First-principles data

formula & case & theory & remark & result \\
\hline
H$_{2}$ adsorbed on the Si-terminated (111) face of C54-type TiSi$_{2}$ after preadsorption of 10.3 Cl atoms per nm² & A = 1.36 nm² & rev-vdW-DF2 & this method missed its lab check on clean surfaces; the surface itself rearranges; the layer rearranges into a lower form than its reference; an adsorbed state may be short-lived; the layer has a lower arrangement that the search missed; may include a further rebuilding of the surface & adsorption energy (negative values indicate binding) -0.09 eV; change in E$_{ads}$ with respect to the pristine surface (positive = less strongly bound) -0.03 eV \\
pyridine adsorbed on amorphous Ta2O5 with 4.7 OH per nm² & coverage 0.79 × 10¹⁴ cm⁻², molecular state & rev-vdW-DF2//r²SCAN+rVV10 & not checked against measurements; distant slab atoms move, so it may depend on the cell's size; one small patch, and a learned potential made the glass; the surface is metastable, as it has a lower form & E$_{ads}$ (negative for stable adsorption) -1.37 eV \\
SiH3Cl adsorbed on Si-terminated PtSi(011) (axes b < a < c) precovered with 4.4 PF3 per nm² & A = 1.58 nm² & optB88-vdW//rev-vdW-DF2 & the same calculation in rev-vdW-DF2 missed its lab check on clean surfaces; the layer rearranges into a lower form than its reference; the search may have missed a lower arrangement of the layer & adsorption energy (negative values indicate binding) -0.41 eV; change in E$_{ads}$ with respect to the pristine surface (positive = less strongly bound) -0.01 eV \\
Ru(dmpd)2 adsorbed on Ru(0001) precovered with 10.1 H per nm² & 1.59 nm² cell, dmpd: 2,4-dimethylpentadienyl & r²SCAN+rVV10//rev-vdW-DF2 & the same calculation in rev-vdW-DF2 missed its lab check on clean surfaces; the search may have missed a lower arrangement of the layer & adsorption energy (negative values indicate binding) -1.61 eV; change in E$_{ads}$ with respect to the pristine surface (positive = less strongly bound) 0.35 eV \\